v2-sregTM gives the (110) surface of SrMg3La2 (P4/mmm) (5.6 Å film) (remark: doubtful) a density of electronic states g(E) within roughly 0.2 eV on either side of the Fermi level of 0.799 states/eV per atom.
r²SCAN+rVV10+SOC gives neutral hydrogen in an interstitial position in Ca2Rh3Ni (R-3m) (supercell size: 24 atoms, reference: pure elements) (remark: doubtful: it includes the strain energy of another functional's geometry) a formation energy E_f of -0.33 eV.
DFT-LDA gives the (110) surface of InAlAsSb (Pmn21) (15.0 Å film) (remark: doubtful: it includes the strain energy of another functional's geometry) an E_surf of 0.61 J/m^2.
DFT-LDA predicts that the (11-20) facet of RbNbCl6 (R-3) (9.4 Å thick film) has an E_surf of 0.14 J/m^2.